Calculated properties

amorphous SiCN:H with a hydrogen content of 21 at.% (simulation cell Si46N32C26H28), reaction Si-N + NH3 → Si-NH2 + H-N of one molecule with one Si-N bond, one representative scissile bond of 1.86 Å making angles of 117° and 128° at N, first shells: 2 N and 2 C around the attacked Si, 3 Si around the leaving N
functional: rev-vdW-DF2 on r2SCAN+rVV10 geometries
remark: not checked against measurements; the glass is a bond-switching model; other bonds change too; this glass's gap and easiest reactions may be those of defects; counted from a lower form of the glass
energy of the pre-reaction complex relative to the gas-phase molecule and the bare glass: -0.46 eV

cubic Ta3Sb [Pm-3n], r2SCAN-optimized geometry
functional: LAK + Boltzmann transport with a constant mean free path
remark: the same calculation in r2SCAN missed its lab check
apparent Hall density at T = 295 K based on the magnitude of the average RH: 0.886 ×10²² cm⁻³
Hall mobility μH at 295 K per nanometer of mean free path: 2.30 cm² V⁻¹ s⁻¹

cubic Ir [Fm-3m], phosphorus interstitial (P_i), PH3/H2 atmosphere at 1 bar per gas, in the absence of compound formation
functional: r2SCAN meta-GGA
remark: not checked against measurements; the small cell strains the interstitial, raising its energy
common logarithm of the equilibrium P-to-host atom ratio in solid solution at 100 °C: -43.5
common logarithm of the equilibrium P-to-host atom ratio in solid solution at 400 °C: -24.0
common logarithm of the equilibrium P-to-host atom ratio in solid solution at 800 °C: -14.9

OH-terminated amorphous Al2O3 (7.2 OH nm⁻²), surface O atom (bonded to H and 2 Al; donating an H bond to O; 2.5 Å below the adsorbate-free surface's top heavy atom) beside intact adsorbed Hf(OMe)4, adsorption density 0.90 nm⁻²
functional: r2SCAN on r2SCAN+rVV10 geometries
remark: one small patch, and a learned potential made the glass; the surface is metastable, as it has a lower form; partly dissociated, with a bond stretched by over 18%; a bond of the surface opens
ground-state Bader charge of O: -1.54 e
final-state partial charge on O from Bader analysis, including the charge of the core hole: -0.92 e

pristine monoclinic HfO2(-111), Cl atom (in Cl3Si; bonded to Si, and to Hf of the surface; one of 2 alike) of reacted SiCl4 (split into Cl3Si (on Hf and O) and Cl (on Hf)), adsorption density 0.76 nm⁻²
functional: PBEsol ΔSCF on r2SCAN+rVV10 geometries
remark: not checked against measurements; other products may be lower
Cl 2p3/2 core-level shift (CLS) from the line of Cl bound to Si in gas-phase SiCl4: -0.98 eV

O-transfer step from adsorbed HCHO to the Co(0001) surface, HCHO* → CH2* + O*
functional: RPBE//rev-vdW-DF2
remark: not checked against measurements
reaction energy relative to isolated adsorbed species, without coadsorbate interactions: -0.59 eV

single Al atom on freestanding 1T-PtS2 monolayer with one S vacancy in the top S layer
functional: HSE06+rVV10 on r2SCAN+rVV10 geometries
remark: the same calculation in r2SCAN+rVV10 missed its lab check; a lower state that displaces an atom of the sheet isn't counted
adsorption energy at the most stable site, relative to the isolated atom (positive = bound): 4.30 eV
ΔE_min (ref. adatom on pristine sheet): -2.63 eV

gas-phase reaction CH3CHCCCH2 → CH3CCCCH + H2
functional: PBE0-D3(BJ)
remark: the same calculation in ωB97M-V missed its lab check on main-group barriers
Eyring activation enthalpy at 298 K (single step): 338.5 kJ/mol
Eyring activation entropy at 298 K and 1 bar (single step): -5 J/(mol K)

ZnO, vacancy–nitrogen complex (VO–NO), charge 0, spin 1/2, about Cs symmetry, nucleus: N with 4 Zn at 1.87 to 1.96 Å, part of the defect, 4.55 Å from the atom with the most spin
functional: r2SCAN on HSE06 geometries
remark: this charge is never the stable one
¹⁴N nuclear quadrupole coupling constant: 0.99 MHz
net spin within the atom's Voronoi cell: 0.077 electrons

a free-standing (101) film of 5 cation layers cut from non-polar orthorhombic (Pbcn) Hf0.5Zr0.5O2, indexed on a 4.9 × 5.7 × 5.2 Å cell, Hf and Zr in alternate planes, bare
functional: HSE06 on r2SCAN+rVV10 geometries
remark: not checked against measurements
energy of the parent bulk crystal relative to the bulk monoclinic (P21/c) phase: 84.1 meV per cation

adsorbate-free Ru(0001), surface Ru atom (bonded to 9 Ru, and to O and C of the adsorbate; level with the adsorbate-free surface's top heavy atom; one of 2 alike) beside intact adsorbed RuCpEt(CO)2, adsorption density 0.99 nm⁻²
functional: PBEsol ΔSCF on r2SCAN+rVV10 geometries
remark: its lab check passed, but had no case like this; at best metastable, as a reacted form is lower
Ru 3d5/2 binding energy (referenced to the Fermi level, calibrated to one measured line): 279.90 eV
EB(Ru 3d5/2) − EB(substrate Ru 3d5/2): -0.09 eV

isolated system of one neutral ruthenium atom and one neutral rhodium atom, lowest state found, head-on (180° c.m. scattering), c.m. energies
functional: scalar-relativistic ωB97M-V
remark: not checked against measurements
minimum internuclear distance at a collision energy of 1000 eV: 0.690 Å
minimum internuclear distance at a collision energy of 3000 eV: 0.4909 Å

an intermediate of the gas-phase ligand exchange Ir(acac)(CO)2 + SiH(CH3)3 → IrH(CO)2 + Si(CH3)3(OC(CH3)(CHC(CH3)(O))), singlet, whose only reacting bonds are the old Ir-O and the new Ir-H; acac: acetylacetonate
functional: PBE0-D3(BJ)//ωB97X-D3(BJ)
remark: not checked against measurements
ΔH_298 with respect to the isolated reactants: -32.7 kJ/mol

Si-for-Ti substitution in a monoclinic HfO2(001) stack with Ti3AlC(001) electrodes on both sides, in the outermost electrode layer at interface 1, site coordinated by 4 Al, 1 C and 1 O, areal density 7.5×10¹³ cm⁻²
functional: r2SCAN meta-GGA
remark: one site in one model; includes another atom's leaving its site
length of the shortest bond formed by the Si atom, with C: 1.99 Å
Bader charge of the Si atom: -0.55 e

Ti(C2H5)Br3* decomposition to TiBr3* + C2H5* on an Al-terminated γ-TiAl(110) slab
functional: rev-vdW-DF2
Ti-C separation at the saddle point for the dissociating bond: 3.95 Å
ν_imag of the transition state (magnitude, slab frozen): 92 cm^-1
Q_ads^TS (Bader, net): -1.69 e
zero-point energy correction to the forward activation energy: -0.04 eV

splitting of adsorbed SiH2F2 into adsorbed SiH2F and one fluorine adatom on the silicon-terminated (10-11) plane of hexagonal MoSi2
functional: harmonic transition-state theory on rev-vdW-DF2
remark: this method missed its lab check on barriers; the surface itself rearranges; a pose with a barely broken bond is lower
300 °C reverse rate constant per site at unit coverages, log10(k/s⁻¹): 2.8

clean (100)-oriented TiN surface, reaction [C5H7O2]* + Ru(PhEt)(Et-chd) → [C5H7O2]Ru(PhEt)* + Et-chd (Ru(PhEt)(Et-chd) = (1-ethyl-1,4-cyclohexadiene)(ethylbenzene)ruthenium) at a full inhibitor layer of acetylacetone (enol) (bound by Hacac → C5H7O2* + ½ H2; 3.4 per nm²), less one molecule per cell,, 1.78 nm² surface unit cell, gas-phase pressure of 10 Pa
functional: transition-state theory on rev-vdW-DF2//r2SCAN+rVV10
remark: not checked against measurements; a higher saddle may lie on the way; a spectator ligand has slipped on or left its metal; from a constrained structure, not a true saddle; its electronic state is in doubt; with estimated vibrations
log10 of the net rate per site in s⁻¹ at 150 °C, ignoring competing reactions: -24.0
log10 of the net rate per site in s⁻¹ at 250 °C, ignoring competing reactions: -19.7
log10 of the net rate per site in s⁻¹ at 350 °C, ignoring competing reactions: -16.7

O2_i molecule in a-In-Ga-Zn-O at an In:Ga:Zn atomic ratio of 3:1:1, charge -2, as a peroxide ion, with O bonded to In at 2.28 Å, In at 2.34 Å, and O bonded to In at 2.25 Å, In at 2.36 Å
functional: r2SCAN meta-GGA
remark: a learned potential made the glass
O–O bond length: 1.483 Å
highest harmonic wavenumber of the defect with the host atoms frozen: 834 cm^-1
average Bader charge of those O atoms: -0.71 e

reaction N2* → 2 N* on Hf/N-terminated HfN(100)
functional: r2SCAN+rVV10//rev-vdW-DF2
remark: not checked against measurements; the program warned about an electronic state
reaction energy relative to isolated adsorbed species, without coadsorbate interactions: 0.79 eV

a-In–Ga–Zn–O with cation ratio In:Ga:Zn = 1:3:2, O atom (bonded to 2 In, 1 Ga and 1 Zn; 3.13 Å from the defect) at an O vacancy (charge +2; the missing O was bonded to 2 In and 1 Zn; nearest metals In at 2.2 Å, In at 2.5 Å, Zn at 2.7 Å, Ga at 3.4 Å and Ga at 3.5 Å)
functional: r2SCAN meta-GGA
remark: such values missed their lab check; a learned potential made the glass; includes a lasting rearrangement of the glass
C_Q (e²qQ/h) of ¹⁷O: -3.47 MHz
asymmetry parameter of the nuclear quadrupole interaction: 0.88

Li-rich antiphase boundary on (1 0 0) with displacement vector 1/2[1 -1 0] in L12 Al3Li
functional: DFT (PBEsol)
remark: not checked against measurements
antiphase boundary energy at the chemical potential of elemental Al: 0.152 J m-2

the gas-phase dissociative electron attachment e⁻ + C2F5COF → CF2CF2CFO⁻ + F, parent molecule: pentafluoropropionyl fluoride
functional: ωB97M-V//ωB97X-D3(BJ)
remark: not checked against measurements
reaction threshold energy from thermochemistry at 0 K: 3.06 eV

amorphous In-Ga oxide (In:Ga = 1:5), O atom (bonded to 3 Ga; 3.42 Å from the defect) at an O vacancy holding two H (charge +2; as one H on metal and a hydroxyl; the missing O was bonded to 3 Ga; nearest metals Ga at 2.0 Å, Ga at 2.2 Å, Ga at 2.6 Å, Ga at 3.2 Å and Ga at 3.4 Å)
functional: r2SCAN meta-GGA
remark: such values missed their lab check; a learned potential made the glass
C_Q (e²qQ/h) of ¹⁷O: 3.52 MHz
asymmetry parameter of the nuclear quadrupole interaction: 0.56

Si(100)-(2×1) with two H per dimer, one on each dimer atom, reaction Si-H* + Ru(tmm)(CO)3 → Si-Ru(CO)3(tmm·H)* (Ru(tmm)(CO)3 = tricarbonyl(trimethylenemethane)ruthenium) at a full inhibitor layer of butylphosphonic acid (bound by BuPO3H2 + H* → PC4H10O3* + H2; 5.1 per nm²), less one molecule per cell,, 1.18 nm² surface unit cell, gas-phase pressure of 10 Pa
functional: transition-state theory on optB88-vdW//r2SCAN+rVV10
remark: not checked against measurements; a surface atom is drawn up, over an unknown barrier; from a constrained structure, not a true saddle; other bonds change too; the final products' energy is unknown; with estimated vibrations
log10 of the net rate per site in s⁻¹ at 150 °C, ignoring competing reactions: -57.9
log10 of the net rate per site in s⁻¹ at 250 °C, ignoring competing reactions: -46.7
log10 of the net rate per site in s⁻¹ at 350 °C, ignoring competing reactions: -39.0

an isolated pair of neutral Na and Ba atoms, lowest electronic state found, positive if the Ba end is positive
functional: scalar-relativistic r2SCAN
dipole moment at R = 1.1 Å: 3.70 D
dipole moment at R = 1.2 Å: 3.44 D
dipole moment at R = 1.3 Å: 3.34 D
dipole moment at R = 1.4 Å: 3.32 D
dipole moment at R = 1.5 Å: 3.32 D
dipole moment at R = 1.6 Å: 2.75 D

low-cristobalite SiO2(101) (single-silanol coverage: 4.9 nm⁻²), band of the antisymmetric C-H stretch of CH3 bonded to N (the highest in wavenumber of 3 such; one mode per cell) at the reacting site after the step O-H* + Mo(NtBu)2(NMe2)2 → O-Mo(NtBu)2(NMe2)* + HNMe2, 1.6 nm² per periodic cell
functional: r2SCAN+rVV10
remark: the product may have lower forms
d_avg of the bonds involved in the stretching mode: 1.091 Å
longitudinal Cartesian force constant between the bonded atoms: 30.5 eV/Å²

[WO2(H3SiO4)(OH)(H2O)2](aq) + H4SiO4(aq) = [WO2(H3SiO4)2(H2O)2](aq) + H2O, ligand, in any protonation state: silicate
functional: PBE0-D3(BJ)/SMD//B3LYP-D4 with 12 explicit outer waters
remark: not checked against measurements, and ωB97M-V/SMD's mean absolute error on binding constants is 1.8 log units
log10 equilibrium constant (25 °C): -0.1

trigonal Te [P3121], H on Te's site
functional: DD-RSH-CAM
remark: an unsure finite-size correction; spin-orbit coupling matters here, and is left out; a charge may not be stable; this method missed its lab check
(+/−) level relative to the valence band maximum: 0.04 eV
(+/−) level's depth below the conduction band minimum: 0.40 eV

gas-phase dissociation SnHEt3 → SnEt3 + H
functional: B2GP-PLYP-D3(BJ)//ωB97X-D3(BJ)
remark: not checked against measurements
energy required to break the bond at T = 0 K: 3.13 eV

AlN, hydrogen–vacancy complex (H_i–V_Al), charge 0, spin 1, about Cs symmetry, nucleus: N with 3 Al at 1.87 to 1.89 Å, with the most spin, mean of 2 alike
functional: PBEsol on HSE06 geometries
¹⁴N Fermi contact hyperfine constant: 9.49 MHz
¹⁴N anisotropic hyperfine constant b (A∥ = a + 2b): 13.8 MHz
¹⁴N nuclear quadrupole coupling constant: 4.02 MHz
net spin within the atom's Voronoi cell: 0.618 electrons

a-In–Ga–Zn–O with cation ratio In:Ga:Zn = 1:4:1, Zn atom (with a share of the trapped electrons; neighbours O at 1.94, 1.97 and 2.19 Å; nearest metal Ga at 2.37 Å; 2.88 Å from the defect) at interstitial H (charge -1; as a hydroxyl; nearest metals Ga at 2.4 Å, Ga at 2.4 Å, Ga at 2.4 Å, Ga at 2.5 Å and Ga at 2.8 Å)
functional: LAK on r2SCAN geometries
remark: such values missed their lab check; a learned potential made the glass; it may ionize in a larger cell; metals trap two of the electrons, and in HSE06 such forms are almost never as stable as charge +1
⁶⁷Zn quadrupole coupling constant (C_Q): 20.7 MHz
asymmetry parameter of the nuclear quadrupole interaction: 0.51

reaction Ni(iPr-amd)* → Ni(CH3CH(CH3)NC(CH2)NCH(CH3)CH3)* + H* on Si-terminated NiSi2(111), iPr-amd: N,N'-diisopropylacetamidinate
functional: RPBE//rev-vdW-DF2
remark: this method puts whole depositions too far uphill
reaction energy relative to isolated adsorbed species, without coadsorbate interactions: 0.97 eV